r2SCAN+rVV10 predicts that rhombohedral GeLa<sub>8</sub>S<sub>3</sub>Se<sub>4</sub> (space group R-3m) has an imaginary part of the dielectric constant due to interband transitions at 3 eV of 4.0 and an imaginary part of the dielectric constant due to interband transitions at 5 eV of 6.5.
r2SCAN shifted to the HSE06 gap predicts that monoclinic Co<sub>5</sub>RbS<sub>8</sub> (space group C2/m) has a refractive index n (λ → ∞) of 3.69, an optical dielectric constant of 13.6, an index of refraction at 589 nm of 4.62, a zero-frequency electronic birefringence Δn(0) of 0.389, a Δn at 589 nm of 0.719 and a direct absorption edge (α = 1 μm⁻¹) of 1.65 eV.
r2SCAN predicts that dysprosium iridium boride (DyIr₂B₂) (space group No. 70) has a mean Bader effective charge Q<sub>B</sub> of Dy of 1.78 e, a mean Bader effective charge Q<sub>B</sub> of Ir of -0.98 e and a mean Bader effective charge Q<sub>B</sub> of B of 0.09 e.
r2SCAN gives Sc3HfRh2 (space group Pmc21) an optical dielectric constant (real part, 633 nm) of 2.7 and an imaginary part of the dielectric constant at a wavelength of 633 nm of 18.
r2SCAN predicts that orthorhombic Li<sub>2</sub>O<sub>2</sub> (space group Immm) has a conduction-band effective mass along b of 0.31 m₀, an electron effective mass along [100] of 1.9 m₀ and a conduction-band effective mass along c of 5.5 m₀.
r2SCAN predicts that KCo5S8 (space group C2/m) has an electric field gradient V<sub>zz</sub> at K of -2.30 ×10²¹ V/m², a potassium electric field gradient (EFG) asymmetry parameter of 0.66, an absolute value of the nuclear quadrupole coupling constant of potassium of 3.36 MHz and a highest ν<sub>NQR</sub>(K) of 1.80 MHz.
r2SCAN+rVV10 gives orthorhombic AgCl<sub>4</sub>NaPb (space group Imma) a V/N of 27 Å³/atom.
r2SCAN predicts that hexagonal PPtY (space group P6<sub>3</sub>/mmc) has an average atomic basin volume of yttrium from Bader analysis of 14.4 Å3, an average atomic basin volume of platinum from Bader analysis of 23.6 Å3 and an average atomic basin volume of phosphorus from Bader analysis of 19.1 Å3.
r2SCAN predicts that orthorhombic Al<sub>2</sub>GdHgMg<sub>3</sub>Y<sub>2</sub> (space group Amm2) has a Gd 5d projected DOS at the Fermi level (states/eV per Gd atom) of 0.66, a Gd 4f projected DOS at the Fermi level (states/eV per Gd atom) of 0.032, an Y 4d projected DOS at the Fermi level (states/eV per Y atom) of 0.68, a Hg 5d projected DOS at the Fermi level (states/eV per Hg atom) of 0.010 and an Al 3p projected DOS at the Fermi level (states/eV per Al atom) of 0.53.
r2SCAN+U+rVV10 gives Fr2NaMoBr6 (space group Fm-3m) a heat of formation of -1.6 eV/atom.
r2SCAN predicts that triclinic C<sub>10</sub>H<sub>9</sub>BrN<sub>4</sub>OS (space group P-1) has a non-SOC r2SCAN band gap of 2.45 eV.
r2SCAN predicts that tetragonal Cu<sub>12</sub>GeZn<sub>3</sub> (space group P4/mmm) (remark: metallic, and in good metals electrons carry most of the heat) has a Pugh ratio (K/G) of 2.90, a longitudinal speed of sound of 4.93 km s⁻¹, a S-wave velocity V<sub>S</sub> of 2.39 km s⁻¹, an average sound speed v<sub>avg</sub> of 2.69 km s⁻¹, a Debye temperature of 350 K and an amorphous limit of the lattice thermal conductivity of 1.0 W/(m·K).
r2SCAN predicts that orthorhombic Ga<sub>2</sub>Mg<sub>3</sub>Sr<sub>3</sub> (space group Pnma) has a V/N of 30 Å³/atom.
r2SCAN predicts that CaYCu2Si2 (space group P-3m1) has an electric field gradient V<sub>zz</sub> at Cu of 5.17 ×10²¹ V/m², a copper electric field gradient (EFG) asymmetry parameter of 0.00, an absolute value of the nuclear quadrupole coupling constant of copper of 27.5 MHz, a highest ν<sub>NQR</sub>(Cu) of 13.8 MHz, an electric field gradient V<sub>zz</sub> at Si of -0.49 ×10²¹ V/m² and a silicon electric field gradient (EFG) asymmetry parameter of 0.00.
r2SCAN+rVV10 predicts that monoclinic Cl<sub>6</sub>Rb<sub>2</sub>SnTl<sub>2</sub> (space group C2/m) has a mean Bader effective charge Q<sub>B</sub> of Rb of 0.86 e, a mean Bader effective charge Q<sub>B</sub> of Tl of 0.73 e, a mean Bader effective charge Q<sub>B</sub> of Sn of 1.33 e and a mean Bader effective charge Q<sub>B</sub> of Cl of -0.75 e.
r2SCAN gives rhombohedral O<sub>3</sub>TiZn (space group R-3c) a density of states effective mass for electrons of 5.3 m₀, a N<sub>C</sub> (300 K) of 3.1e+20 cm^-3, an energy separation between the two lowest conduction bands of 0.00 eV, a hole mass of 1.8 m₀, a hole DOS mass m<sub>dh</sub> of 4.2 m₀ and a 300 K effective density of valence-band states N<sub>V</sub> of 2.2e+20 cm^-3.
HSE06 gives Cd8Te7Se (space group F-43m) a calculated band gap E<sub>g</sub> of 1.4 eV.
r2SCAN gives orthorhombic Ir<sub>3</sub>Rh<sub>3</sub>Zr<sub>2</sub> (space group Pmmm) (remark: metallic, and in good metals electrons carry most of the heat) a Pugh ratio (K/G) of 1.80, a longitudinal speed of sound of 5.58 km s⁻¹, a S-wave velocity V<sub>S</sub> of 3.15 km s⁻¹, an average sound speed v<sub>avg</sub> of 3.50 km s⁻¹, a Debye temperature of 420 K and an amorphous limit of the lattice thermal conductivity of 1.1 W/(m·K).
r2SCAN predicts that orthorhombic ordered CuSe<sub>0.25</sub>S<sub>0.75</sub> (space group Pmn2<sub>1</sub>) has an average atomic basin volume of copper from Bader analysis of 13.0 Å3, an average atomic basin volume of selenium from Bader analysis of 25.2 Å3 and an average atomic basin volume of sulfur from Bader analysis of 22.1 Å3.
r2SCAN predicts that BaCaGaGe (space group Amm2) has an absolute value of the nuclear quadrupole coupling constant of calcium of 1.95 MHz, a highest ν<sub>NQR</sub>(Ca) of 0.401 MHz, an electric field gradient V<sub>zz</sub> at Ga of 2.44 ×10²¹ V/m², a gallium electric field gradient (EFG) asymmetry parameter of 0.99, an absolute value of the nuclear quadrupole coupling constant of gallium of 10.1 MHz and a highest ν<sub>NQR</sub>(Ga) of 5.81 MHz.
r2SCAN+rVV10 gives orthorhombic BiCl<sub>2</sub>SeTl (space group Cmcm) a V/N of 30 Å³/atom.
r2SCAN predicts that MgCo6Ga5 (space group Immm) has a heat of formation of -0.2 eV/atom.
r2SCAN+rVV10 predicts that C15H17AuBrN5 (space group P-1) has a V/N of 11 Å³/atom.
r2SCAN gives tetragonal Cl<sub>2</sub>O<sub>5</sub>Ra<sub>3</sub>Tl<sub>2</sub> (space group I4/mmm) an optical dielectric constant (real part, 633 nm) of 4.3 and an imaginary part of the dielectric constant at a wavelength of 633 nm of 0.97.
r2SCAN+rVV10 gives monoclinic Br<sub>5</sub>K<sub>3</sub>Tl<sub>2</sub> (space group C2/m) a shortest K–Br distance of 3.06 Å and a shortest Tl–Br distance of 3.35 Å.
r2SCAN+rVV10 gives orthorhombic Bi<sub>3</sub>Ca<sub>7</sub>N<sub>2</sub> (space group Cmmm) an average atomic basin volume of calcium from Bader analysis of 14.6 Å3, an average atomic basin volume of bismuth from Bader analysis of 51.6 Å3 and an average atomic basin volume of nitrogen from Bader analysis of 19.6 Å3.
r2SCAN + spin-orbit coupling gives monoclinic C<sub>11</sub>H<sub>15</sub>N<sub>5</sub>O<sub>6</sub> (space group P2<sub>1</sub>) a spin-splitting energy ΔE (VB) of 0.00 meV and a spin splitting of the conduction band of 0.00 meV.
r2SCAN gives tetragonal AlMnNi<sub>6</sub> (space group P4/mmm) a reflectance at a wavelength of 450 nm of 59 %, a reflectance at a wavelength of 550 nm of 66 %, a reflectance at a wavelength of 633 nm of 62 % and a reflectance at a wavelength of 650 nm of 60 %.
r2SCAN+U gives monoclinic Fe<sub>2</sub>O<sub>7</sub>PV (space group Cm) a ρ<sub>calc</sub> of 3.97 g/cm3.
r2SCAN gives trigonal F<sub>6</sub>HgMgPb (space group P-31c) an average atomic basin volume of lead from Bader analysis of 22.5 Å3, an average atomic basin volume of magnesium from Bader analysis of 4.5 Å3, an average atomic basin volume of mercury from Bader analysis of 19.1 Å3 and an average atomic basin volume of fluorine from Bader analysis of 15.8 Å3.
r2SCAN+U gives double perovskite CoFeLa<sub>2</sub>O<sub>6</sub> (space group R-3) a C<sub>15</sub> of 12.8 GPa.
r2SCAN + spin-orbit coupling predicts that trigonal CaF<sub>6</sub>KMo (space group P-31c) has a magnetization due to electron spin of 0.22 T.